Simulation summary

r²SCAN+rVV10 run on single Ru adatom atop a coherently strained Ir monolayer on Ru(0001) (remark: this method missed its lab check on metal adatoms; functionals disagree on its spin; the added element's arrangement is assumed) finished: energy of adsorption from the free atom (negative for stable adsorption) = -4.899 eV
ωB97M-V//ωB97X-D3(BJ) run on the gas-phase dissociative ionization e⁻ + Ti(NHMe)(OMe)3 → Ti(NHMe)(OMe)2 + OCH3⁺ (rearranged) + 2 e⁻ (remark: not checked against measurements) finished: thermochemical threshold at 0 K = 11.07 eV
r²SCAN ΔSCF on r²SCAN+rVV10 geometries run on hydroxylated α-Al₂O₃(0001) slab carrying 15.3 bridging OH groups per square nanometer of surface, surface O atom (bonded to 2 Al, and to Ru of the adsorbate; accepting an H bond from O; 0.1 Å below the adsorbate-free surface's top heavy atom) beside the adsorbed product of the step O-H* + RuCp2 → O-Ru(C5H5)* + CpH, adsorption density 0.73 nm⁻² (remark: its lab check passed, but had no case like this; the product may have lower forms) finished: BE(O 1s) relative to E_vac of the surface prior to adsorption (single-line experimental calibration) = 532.91 eV, EB(O 1s) − EB(substrate O 1s) = -1.33 eV, initial-state component of the O 1s binding energy shift with respect to the substrate line = -1.05 eV, final-state contribution to the O 1s core-level shift relative to the substrate peak = -0.28 eV
ωB97M-V//r²SCAN+rVV10 run on H-terminated Si₀.₅Ge₀.₅(100)-(2×1) surface with one H per dimer atom, etch step (*Ge)2(*SiH)GeH + H(g) → (*Ge)2GeH2 + *SiH• (H• breaking the Ge-Si dimer bond, from the Ge side), in-plane supercell area: 1.22 nm2 (remark: not checked against measurements; one random arrangement of the alloy) finished: ΔE from the separated reactants to the product = -1.14 eV
optB88-vdW//rev-vdW-DF2 run on PtCl adsorbed on Si-terminated PtSi(011) (axes b < a < c) (remark: the same calculation in rev-vdW-DF2 missed its lab check) finished: formation energy, ΔE_form, using solid Pt, HCl gas and H₂ gas as references = -0.73 eV
rev-vdW-DF2 run on BH on Rh(211), periodic surface cell of 1.07 square nanometres (remark: the surface itself rearranges) finished: E_f per adsorbate at 23.4 nm⁻² (average, referenced to BH₃(g) and H₂(g)) = -1.54 eV
ωB97M-V//r²SCAN+rVV10 run on ScF₃ bulk phase (Pm-3m), etch reaction ScF3(s) + 3 CH4(g) → Sc(CH3)3(g) + 3 HF(g) (remark: only r2SCAN+rVV10 has a lab check's verdict) finished: ΔE_overall per atom removed = 11.71 eV
CCSD(T)-corrected RPA+rSE//r²SCAN+rVV10 run on HF on α-SiO₂(0001) (quartz) with 9.7 F/nm², molecular adsorption, coverage 0.70 nm⁻² (remark: not checked against measurements) finished: adsorption energy E_ads (negative = exothermic) = -0.24 eV
r²SCAN with semicore states run on amorphous InGaZnO4 of low density (4.75 g/cm³), In atom (bonded to 6 O at 2.09 to 2.39 Å), defect-free, quenched sample 7 (remark: such values missed their lab check, which had only other elements; a learned potential made the glass) finished: ¹¹⁵In quadrupolar coupling constant C_Q = -243 MHz
PBEsol on r²SCAN geometries run on amorphous Al2O3 between W(110) electrodes, model's 26 Al atoms bonded to four O in the amorphous Al2O3 in a stack (remark: atoms' shifts narrowly missed their lab check; one small model of the interface; the stack has a lower, rebuilt form; the shift's zero is unsure by a few tenths of an eV; the frozen core made Al's shifts 12% off in test molecules) finished: average initial-state Al 2p chemical shift referenced to the mean peak position in amorphous Al₂O₃ between 3 and 5.5 Å from the metal = -0.07 eV, lowest Al 2p binding energy shift without final-state screening, with zero at the mean line in amorphous Al₂O₃ at a distance of 3 to 5.5 Å from the metal = -0.77 eV, max. initial-state Al 2p BE shift vs. the mean BE in a-Al₂O₃, 3–5.5 Å from the metal = 0.91 eV
a collision-limit estimate on ωB97M(2)//PBE0-D3(BJ) run on gas-phase reaction BHI2 → BI2 + H (remark: not checked against measurements) finished: log10 k∞ (s⁻¹), upper bound, 200 °C = -30.3, log10 k∞ (s⁻¹), upper bound, 300 °C = -22.1, log10 k∞ (s⁻¹), upper bound, 400 °C = -16.3
ωB97M-V//ωB97X-D3(BJ) run on gas-phase dissociation MoCp(OMe)⁻ → Mo(OMe)⁻ + Cp (remark: not checked against measurements) finished: D(0 K) = 3.87 eV
r²SCAN+rVV10 run on Si₃₆F₈O₆₈ model of FSG (SiOF) containing 7 atom % F, reaction Si-F + H2O → Si-OH + HF of one molecule with one Si-F bond, one 1.58 Å bond sampled as typical, leaving F initially bonded to 1 Si, attacked Si lying 1.58 Å from its F neighbour and 1.60, 1.60 and 1.63 Å from its three O neighbours (remark: barely checked against measurements; the glass is a bond-switching model; probably about 0.2 eV too low, to judge by coupled cluster on molecules) finished: transition-state energy relative to the gas-phase molecule and pristine glass = 0.89 eV, activation energy Ea from the lowest-energy pre-reaction state at the bond = 1.40 eV
HSE06 hybrid DFT run on c-Si, Ge-vacancy complex (V_Si–Ge_Si), total magnetic moment 1 μB for q = +1 and 0 μB for q = 0 (remark: the spin is unsure) finished: (0/+) CTL above the VBM = 0.18 eV, (0/+) CTL below the CBM = 0.96 eV
rev-vdW-DF2 run on reaction AlH3(N(CH3)3)* → AlH3* + N(CH3)3* on Al/Ni-terminated NiAl(110) precovered with 3.2 CH2CHCH2 per nm², periodic surface cell of 0.94 square nanometres (remark: this method missed its lab check on clean surfaces' barriers; only an estimate, as no saddle converged) finished: activation barrier relative to the adsorbed reactant = 0.46 eV, TS energy vs. gas-phase reactant = -1.04 eV
r²SCAN ΔSCF on r²SCAN+rVV10 geometries run on OH-terminated amorphous HfO₂ (6.7 OH nm⁻²), C atom (bonded to 4 C) of intact adsorbed tBuCOOH, adsorption density 0.84 nm⁻² (remark: its lab check passed, but had no case like this; one small patch, and a learned potential made the glass; at best metastable, as a reacted form is lower) finished: BE(C 1s) relative to E_vac of the surface prior to adsorption (single-line experimental calibration) = 290.54 eV
PBEsol (partly with r²SCAN force constants) + T-matrix and Boltzmann transport run on α-Ga2O3 (R-3c), interstitial H, charge +1, no free-carrier scattering, 1e20 defects/cm³, averaged over directions (remark: the same calculation in r2SCAN missed its lab check on dopants that give free carriers; the defect's scattering is probably a little low) finished: lattice thermal conductivity at 300 K with a boundary scattering length of 20 nm = 5.44 W m-1 K-1, lattice thermal conductivity at 300 K with a boundary scattering length of 100 nm = 8.29 W m-1 K-1, lattice thermal conductivity at 300 K with a boundary scattering length of 1000 nm = 12.1 W m-1 K-1
r²SCAN+rVV10 run on GaMe3 adsorbed on bare bixbyite In2O3(111), molecular adsorption, coverage 0.56 nm⁻² (remark: at best metastable, as a reacted form is lower in r2SCAN+rVV10) finished: surface preparation energy (distortion to the adsorption geometry) = 0.13 eV, adsorbate contribution to the deformation energy = 0.39 eV, adsorbate-surface interaction energy relative to the deformed fragments = -2.15 eV, nonlocal correlation contribution to the adsorption energy (dispersion) = -0.45 eV
PBEsol on rescaled r²SCAN geometries run on WC (#187), O at a vacancy trap on the W sublattice, O next to 5 W and 1 C, host C displaced off the lattice sites, including the vacancy's formation, O taken from O2 gas, removed W referred to the pure element (remark: not checked against measurements) finished: heat of solution without zero-point correction = 4.36 eV, dissolution energy with r2SCAN zero-point correction = 4.40 eV
rev-vdW-DF2 run on cyclo[C(CHCH3)CHCHCHCH] adsorbed on Ru/Si-terminated CsCl-type RuSi(110) finished: vibrational zero-point energy change accompanying adsorption = 0.02 eV, sum of net atomic Bader charges over the adsorbate = -0.25 e, work function change upon adsorption at one adsorbate per 0.97 nm² = -0.95 eV, highest harmonic wavenumber of the adsorbate = 3117 cm-1
r2SCAN meta-GGA run on interstitial O₂ molecule in amorphous In-Ga-Zn oxide (In:Ga:Zn = 2:3:1), at the edge of a void, where it stays an S = 1 O₂ molecule at net charge 0, neither O attached to a metal atom (remark: a learned potential made the glass; not checked against measurements, and a related check on crystals missed; one site in one model; includes a lasting rearrangement of the glass) finished: effective electron correlation energy (U) = -0.05 eV
ωB97M-V without VV10//ωB97X-D3(BJ) run on gaseous Zr(OiPr)3, name: triisopropoxozirconium finished: electric dipole moment = 0.18 D
LAK on r²SCAN geometries run on amorphous InGaZnO_x (In/Ga/Zn molar ratio 5/1/3), O atom (bonded to 3 In and 1 Ga; 3.37 Å from the defect) at interstitial H (charge -1; as a hydroxyl; nearest metals Zn at 2.6 Å, In at 2.8 Å, In at 2.9 Å, In at 3.1 Å and In at 3.1 Å) (remark: such values missed their lab check; a learned potential made the glass; metals trap two of the electrons, and in HSE06 such forms are almost never as stable as charge +1; includes a lasting rearrangement of the glass; the sign means little, as η is near 1) finished: ¹⁷O NMR quadrupolar coupling parameter C_Q = 2.84 MHz
LC-ωPBE-D3(BJ)/SMD//B3LYP-D4 run on aqueous cleavage of the Si-Si bond of Si(OSiH3)3-SiH3 (a cluster model of silicon under its native oxide) by water, microsolvated by 3 additional waters, in pure water, associative channel (remark: this method missed its lab check; the change with temperature is unreliable) finished: common logarithm of the transition-state theory (TST) rate per bond per second in pure water at 80 °C = -7.3, common logarithm of the transition-state theory (TST) rate per bond per second in pure water at 160 °C = -5.1
rev-vdW-DF2//r²SCAN+rVV10 run on clean Si(001)-2×1, reaction Si2H6(g) → Si2H5* + H* (dissociative adsorption; Si2H5 goes to the P atom and H to the Si atom) at the two atoms of one dimer (bare Si and bare P), 2.36 nm² cell (remark: not checked against measurements) finished: adsorption energy prior to reaction, negative for binding = -0.54 eV, ΔE_rxn from the separated reactants to the product = -1.55 eV
ωB97M-V/SMD//B3LYP-D4 run on Si(CH₃)(OH)₂-OSiH₃ + H2O reaction (aqueous, H₂SO₄-assisted, Si-O cleavage, low-k OSG cluster model), 3 extra explicit H2O, [preassociated etchant] = 1 M, associative alternative to the lowest-energy path found (remark: this method missed its lab check) finished: Δ‡G at 25 °C (greatest increase from the reactants or any preceding local minimum) = 81.8 kJ mol⁻¹
rev-vdW-DF2 run on VSi₂ (#180), (202̄1) surface, outer planes as cut: VSi2/Si/VSi/VSi2 at depths of 0.0/0.6/0.7/1.3 Å (remark: not checked against measurements) finished: surface energy per unit area = 2.45 J/m2
TASK on r²SCAN geometries run on 4H-SiC (P63mc) doped with indium to 3.0×10²¹ cm⁻³ (6.25% of the carbon sites), neutral impurity under periodic boundary conditions, hexagonal-layer site surrounded by 4 Si, site-symmetry group 3m, cell held at the undoped r2SCAN lattice, without spin-orbit coupling (remark: not checked against measurements; another form is close in energy, and other methods may prefer it) finished: ΔE on doping, lowest split VBM level (majority spin) = -0.308 eV, spectral weight of the lowest level of the split valence band edge (majority spin) = 71 %, change in energy with doping of the next-to-lowest level split from the top of the valence band, for majority spin = 3.924 eV, 2nd-lowest Ev sublevel spectral weight (majority spin) = 10 %
a mean-field microkinetic model on optB88-vdW//rev-vdW-DF2 (worse than guessing on published processes) run on thermal ALD of iridium from (ethylcyclopentadienyl)(1,3-cyclohexadiene)iridium(I) and NH₃ on Ir(111), doses: 10 Pa for 2 s then 100 Pa for 10 s, with 5 s purges, chd: 1,3-cyclohexadiene (remark: this model missed its lab check; the model has no sink for the precursor's carbon, so any that stays limits growth; self-limited growth) finished: net Ir deposition per ALD cycle at 400 °C = 1.8 atoms/nm²
ωB97M-V//r²SCAN+rVV10 run on Al-adatom-stabilized clean AlN(0001̄)-(2×2) surface, reaction NH3(g) → NH2* + H* (dissociative adsorption; NH2 goes to the Al adatom and H to the N rest atom) at an adatom and the nearest rest atom (bare Al and bare N), 1.00 nm² simulation cell (remark: not checked against measurements) finished: adsorption energy prior to reaction, negative for binding = -1.90 eV, ΔE_rxn from the separated reactants to the product = -3.27 eV
scalar-relativistic r²SCAN run on free pair of neutral xenon and cesium atoms, lowest-energy electronic solution found, classical scattering integral over the repulsive part of the pair potential, energy as ECM (remark: not checked against measurements) finished: transport cross-section σtr at E = 100 eV = 7.14 Å², transport cross-section σtr at E = 300 eV = 4.20 Å², transport cross-section σtr at E = 1000 eV = 2.22 Å², transport cross-section σtr at E = 3000 eV = 1.16 Å²
ωB97M-V/SMD//B3LYP-D4 run on the aqueous cleavage of the Si-Si bond of Si(OH)3-SiH3 (a cluster model of silicon) by water, no further explicit waters, etchant at 1 mol/L, direct path with no adduct (remark: this method missed its lab check) finished: Δ‡G at 25 °C (greatest increase from the reactants or any preceding local minimum) = 146.6 kJ mol⁻¹, common logarithm of the transition-state theory (TST) rate per bond per second in pure water at 25 °C = -12.9